Computed values

Crystal	Space group	Case	Method	Remark	Result
S-substituted amorphous Al2O3 (7.2 O/nm² replaced, initially bare surface)	-	reaction O(surface) + H2S(g) → S(surface) + H2O(g), 1.11 nm^2 surface supercell	HSE06//r2SCAN+rVV10	not checked against measurements; a rebuilt layer, which a real surface needn't reach; one patch of a glass that a learned potential made	average reaction energy from zero to this coverage 0.58 eV; mean energy change of the reaction on going from 5.4 nm⁻² to this coverage 0.75 eV
(101)-oriented α-cristobalite SiO2 with a single-silanol surface concentration of 4.9 × 10¹⁴ cm⁻²	-	surface O atom (bonded to Si, and to W of the adsorbate; 0.3 Å below the adsorbate-free surface's top heavy atom) beside the adsorbed product of the step O-WCl4* + H2S → O-WCl3(SH)* + HCl (earlier: WCl5 binds at O-H and loses Cl as HCl), adsorbed at an areal density of 0.61/nm²	HSE06 ΔSCF on r2SCAN+rVV10 geometries	its lab check passed, but had no case like this; the product may have lower forms	BE(O 1s) relative to E_vac of the surface prior to adsorption (single-line experimental calibration) 538.40 eV; ΔBE(O 1s) vs. the substrate peak 0.45 eV
one Fe adatom at the A step of Ru(0001), the step with a square microfacet	-	-	transition-state theory on PBEsol	the same calculation in r2SCAN+rVV10 missed its lab check on barriers	terrace hopping rate per path at 25 °C 2.7e+07 s⁻¹; terrace hopping rate per path at 100 °C 2.8e+08 s⁻¹; terrace hopping rate per path at 250 °C 4e+09 s⁻¹; terrace hopping rate per path at 400 °C 1.8e+10 s⁻¹
the reaction Ni(tmeda)(C2H5)Cl* → Ni(tmeda)Cl* + C2H5* on Al-terminated NiAl(100)	-	tmeda: tetramethylethylenediamine	optB88-vdW//rev-vdW-DF2	this method puts whole depositions too far uphill; a bond is so stretched that an adsorbate may be little more than its pieces; a pose with a barely broken bond is lower	ΔEr (each adsorbed species calculated separately) -2.59 eV
amorphous gallium-zinc oxide (1:2 Ga:Zn)	-	O atom (bonded to 3 Ga; 2.61 Å from the defect) at interstitial H (charge -1; as H on metal; nearest metals Zn at 1.7 Å, Ga at 1.7 Å, Zn at 2.7 Å, Zn at 3.0 Å and Zn at 3.1 Å)	r2SCAN meta-GGA	not checked against measurements; a learned potential made the glass; usually not the lowest form at this charge; without the cell's charged background, about 0.2 eV higher per unit of positive charge; with the core hole its sign may differ	O 1s XPS binding energy shift (initial-state approximation) referenced to the mean of all O sites in the defect-free film -0.02 eV; initial-state O 1s core-level binding energy shift relative to the same atom in the defect-free structure 0.17 eV
rhombohedral LaAlO3	R-3c	Mg on Al's site, net spin 1 μB at charge 0 and 0 μB at charge -1	DD-r2SCAN + one-dimensional multiphonon theory with HSE06 coupling	from an extrapolated curve; other routes probably dominate; such values missed their lab check badly, and real capture can be far faster	hole capture cross-section σp at 300 K via direct multiphonon emission, defect charge q = -1 before capture 6.5e-15 cm²
NH3(ad) → NH2(ad) + H(ad) on Cp/Ir(111) (Cp precoverage 1.9 × 10¹⁴ cm⁻²)	-	cell cross-section 1.61 nm^2	rev-vdW-DF2	this method missed its lab check on clean surfaces' barriers; the layer has a lower arrangement that the search missed; the clean surface's cell may differ in width	change in apparent activation energy relative to the clean surface, both measured from the gas phase 0.17 eV
polar orthorhombic hafnium dioxide	No. 29	V_O-N_O complex, charge +3, at a 3-fold site of O, C1 symmetry, local vibrational mode: the only one, mainly a stretch of O-N	r2SCAN meta-GGA	may lie within the host's longitudinal optical band	fraction of the mode's kinetic energy localized on the defect's N atom 0.53; modal KE fraction (O neighbour, 1.52 Å from defect N) 0.39
polar orthorhombic (Pca21) Hf0.75Zr0.25O2 with Ga on 12.5% of the cation sites and compensating vacancies on 3.12% of the O sites	-	stress-free, one quasi-random Hf21Zr7Ga4O62 cell, single domain, axis 1 the long one and 3 along the polarization as counted from fluorite	r2SCAN+rVV10	not checked against measurements	piezoelectric strain coefficient d33 -2.0 pm/V; piezoelectric strain coefficient d31 -3.0 pm/V; piezoelectric strain coefficient d32 -2.2 pm/V; piezoelectric strain coefficient d15 -2.6 pm/V; piezoelectric strain coefficient d24 8.4 pm/V; effective piezoelectric coefficient d33,f of a clamped film along c -3.48 pm/V
luzonite AlAs4Ga3	No. 215	Pb_Ga defect, chemically ordered alloy	r2SCAN with HSE06 band edges	such peaks were too low in GaN; this method missed its lab check on levels	PL peak position for radiative hole capture by the 0 charge state 1.09 eV
4H-polytype SiC(000-1) with one F atom bonded to each outermost C	-	etch step (*Si)3CF + F(g) → (*Si)2CF2 + *Si• (F• breaking the C-Si back bond, from the C side), 0.98 nm^2 surface supercell	rev-vdW-DF2//r2SCAN+rVV10	not checked against measurements; a ligand bridges two atoms, which the equation doesn't show; on the hexagonally stacked one of this polytype's two terraces	energy of the product relative to the separated reactants -0.49 eV
Ge(100)-2×1 surface saturated with H–Ge–Ge–OH dimers, all oriented the same way within a row	-	C atom (in C6H18N3Zr; bonded to 3 H and N; one of 6 alike) of the adsorbed product of the step O-H* + Zr(NMe2)4 → O-Zr(NMe2)3* + HNMe2, adsorbed at an areal density of 0.78/nm²	PBEsol ΔSCF on r2SCAN+rVV10 geometries	not checked against measurements; the product may have lower forms	C 1s XPS binding-energy shift referenced to the 8-atom mean for C bonded to 3 H and N in gaseous Zr[N(CH3)2]4 -0.55 eV